At the DFT (r2SCAN) level, SrIr3Ga2 in P6/mmm (remark: without LO-TO splitting) shows a highest zone-center phonon frequency of 268 cm-1.
According to SCAN, L21 NbFe2Ga has a calculated smallest direct gap of 0.644 eV.
At the hybrid DFT (HSE06) level, ordered CdSiP0.5Sb0.5As in C2 shows a volume of 24.7 Å³/atom.
At the DFT-PBEsol level, NaInZrF6 in P312 (on the lattice of NaInTiF6) (remark: without LO-TO splitting) shows a highest zone-center phonon frequency of 568 cm-1.